Within DFT-PBEsol, AlCaGaPd₅ (space group Cmmm) is found to have a formation energy of -0.73 eV/atom.

Within DFT (LDA), HfMo₂Si₈Ti (space group P2) (remark: doubtful: it includes the strain energy of another functional's geometry) is found to have a formation energy of -0.54 eV/atom.